Calculations on BaSrSi [Pnma] with DFT-r2SCAN yield a volume of 36.2 Å3/atom.
With r²SCAN+rVV10, we obtain for Rb4Cu4Br7Cl4 [P4/mmm] (no spin) a volume of 26.6 Å3/atom.